Computed values

TiTaN2 (I41/amd), In on Ta's site, an ordered alloy
functional: PBEsol on r2SCAN geometries
remark: not checked against measurements
solution energy (against bulk In and bulk Ta): 4.35 eV

shorted capacitor of polar (Pca21) Hf0.5Zr0.5O2 (001) on Ti-ended TiN(111) and under Pd(111), 8 cation planes thick, ordered alloy, rock-salt TiN and fcc Pd strained to fit the film, abrupt single-domain model, polarization counted from cubic fluorite, at the bottom electrode
functional: TASK on r2SCAN+rVV10 geometries
remark: the same calculation in r2SCAN+rVV10 missed its lab check; the top electrode is strained by up to 5.4%; includes any change in the interface's bonding
change in the electron barrier on polarization switching (pointing away from the electrode minus toward it): 0.92 eV

m-zirconia, H–Ca defect pair (H(i)–Ca(Zr)), lowest-energy configuration for each charge state
functional: DD-r2SCAN
remark: not checked against measurements
relaxation volume (charge -1, Fermi level at the valence band top): 8.9 Å³
relaxation volume (charge -1, Fermi level at the conduction band bottom): 8.6 Å³
slope of the formation energy with tensile biaxial strain in the (001) plane (charge -1, Fermi level at the valence band top): -172 meV/%
slope of the formation energy with tensile strain under uniaxial stress along [100] (charge -1, Fermi level at the valence band top): -110 meV/%

zirconium disilicide (ZrSi2) (Cmcm, no. 63), vanadium interstitial
functional: PBEsol on r2SCAN geometries
remark: not checked against measurements
solution energy (against bulk V): 0.99 eV

AlN(0001) with a 3:4 ratio of adsorbed F to top-layer Al, O atom (bonded to C) of intact adsorbed CO, areal coverage of 1.00 per square nanometer
functional: r2SCAN ΔSCF on r2SCAN+rVV10 geometries
remark: its lab check passed, but had no case like this; the slab has an unscreened polarization field; the slab's own field lowers the top's lines by roughly 0.55 eV against the substrate's; a bond of the surface opens; less sure, as electrons probably drifted into a level that the hole pulls down
core-level O 1s binding energy (from the vacuum level of the adsorbate-free surface, calibrated to one measured line): 541.62 eV

amorphous HfO2 with 6.7 F atoms/nm², surface Hf atom (bonded to 3 O and 4 F, and to N of the adsorbate; 2.6 Å below the adsorbate-free surface's top heavy atom) beside intact adsorbed SiMe3(NHSiMe3), areal coverage of 0.84 per square nanometer
functional: r2SCAN+rVV10
remark: one small patch, and a learned potential made the glass; the surface is metastable, as it has a lower form
shortest bond length Hf-O: 2.02 Å
longest bond length Hf-O: 2.06 Å
shortest bond length Hf-F: 2.21 Å
longest bond length Hf-F: 2.53 Å
bond length Hf-N (to the adsorbate): 2.42 Å

hafnium silicate (HfSiO4) (I41/amd, no. 141), P–P defect pair (P(Si)–P(Si)), charge -1, spin 1/2, about C1 symmetry, nucleus: O with 1 P at 1.74 Å and 2 Hf at 2.15 to 2.24 Å, 1.74 Å from the atom with the most spin
functional: r2SCAN on HSE06 geometries
remark: this charge is never the stable one; in a test radical the isotropic part was over 25% off the all-electron value
isotropic ¹⁷O hyperfine coupling a: -77.9 MHz
axial ¹⁷O hyperfine coupling b (A∥ = a + 2b): -9.62 MHz

the reaction CH3CH(CH3)OH* → CH3CH(CH3)O* + H* on Ru(0001) precovered with 1.3 cod per nm², 1.59 nm² cell, cod: 1,5-cyclooctadiene
functional: harmonic transition-state theory on optB88-vdW//rev-vdW-DF2
remark: the same calculation in rev-vdW-DF2 missed its lab check on clean surfaces' barriers; may be too fast, as any rise to the separated fragments isn't counted
log10 of the forward rate constant in s⁻¹ (200 °C): 8.9
log10 of the forward rate constant in s⁻¹ (300 °C): 9.6
log10 of the forward rate constant in s⁻¹ (400 °C): 10.1